Se (P3_221, trigonal), at 4.5 GPa
functional: PBE+D3(BJ)
enthalpy relative to the C2/m structure: -57.91 meV/atom

GaScO3 (R-3)
functional: DFT-PBE
density: 4.902 g/cm³
mean distance to the nearest neighbour: 1.991 Å
lattice constant a: 5.220 Å
lattice constant c: 14.01 Å
mean distance from the Sc site to its 6 nearest neighbours: 2.140 Å

CdCuAl4O8 (F-43m, cubic), +1% biaxial strain in the (001) plane
functional: SevenNet-0 (machine-learned potential)
energy relative to the unstrained cell: 0.919 meV/atom
mean in-plane stress, positive in tension: 1.415 GPa

HfZr2Ti3N6 (P3m1, trigonal)
functional: DFT-PBE
density of states within about 0.4 eV of the Fermi level: 0.383 states/eV per atom